Computed values

r2SCAN run on Fe8 Ni1 (P63/mmc, hexagonal) finished: bulk modulus = 164 GPa
r²SCAN+rVV10 run on Cu1 Sc1 Se3 Sr1 (Cmcm, orthorhombic) finished: bulk modulus = 60 GPa
r2SCAN run on Be2Al6O11 (P21) finished: volume = 8.5 Å³ per atom
r²SCAN+rVV10 run on Hf1 Mn2 Se4 (P21/m, monoclinic) finished: largest atomic moment = 4.30 μB, magnetisation = 0.00 T, lead of parallel spins over the best other order = -185 meV per magnetic atom
r2SCAN run on As1 I2 Rb1 Sr2 (P-3m1, trigonal) finished: volume = 39.8 Å³ per atom
r2SCAN run on Al1 Ir1 Mn3 (P212121, orthorhombic) finished: bulk modulus = 127 GPa
r2SCAN run on Ni2 Th1 (Cmmm, orthorhombic), nonmagnetic calculation finished: formation energy = -0.37 eV per atom
r2SCAN run on Fe8 Nb3 Zr1 (0001) surface (P3m1, trigonal) finished: surface energy = 2.47 J/m²
r²SCAN+rVV10 run on Ti2AsF (I4/mmm) finished: net magnetic moment = 0.00 μB per atom
r²SCANh run on Zn2W3O8 (P213) finished: net magnetic moment = 0.00 μB per atom
r²SCAN+U run on Dy1 Ni1 O4 Pt1 (P-1, triclinic) (remark: 4f moments left out) finished: net magnetic moment = 0.26 μB per atom
r²SCAN+U run on CaNiScO4 (P-1) finished: volume = 11.4 Å³ per atom
r2SCAN run on Co1 Ni9 Y2 (Pmma, orthorhombic) finished: net magnetic moment = 0.42 μB per atom
r2SCAN run on Bi1 O4 V1 (P21/c, monoclinic) finished: theoretical band gap = 3.25 eV
HSE06 run on SrLa2Re4O12 (Pm) finished: volume = 12.8 Å³ per atom
r²SCAN+U+rVV10 run on GeW2O7 (C2/c) finished: lead of parallel spins over the best other order = -3.4 meV per magnetic atom
r2SCAN run on HfMn (Pm-3m) finished: density = 10.86 g/cm³, energy above competing phases = 142 meV/atom, cohesive energy = 4.80 eV/atom, states at Fermi level = 1.65 per eV per atom
r2SCAN run on B1 F6 Rh1 (P-1, triclinic) finished: formation energy = -2.35 eV per atom
r2SCAN run on Cu2 V1 Zn1 (Pmma, orthorhombic) finished: volume = 12.8 Å³ per atom
r2SCAN run on Hf1 Zn3 (010) surface (Cmcm, orthorhombic) finished: surface energy = 1.54 J/m²
r²SCAN+rVV10 run on O4 Sc2 Sn1 (Immm, orthorhombic) finished: theoretical least direct gap = 1.76 eV
r2SCAN run on Cr2 H5 Mn3 (21-1) surface (C2/m, monoclinic) finished: surface energy = 1.45 J/m²
r2SCAN run on Co1 Fe6 Pt1 (R-3m, rhombohedral) finished: bulk modulus = 196 GPa
PBEsol run on Re3 Si1 (R-3c, rhombohedral) finished: shear modulus = 93 GPa, Young's modulus = 251 GPa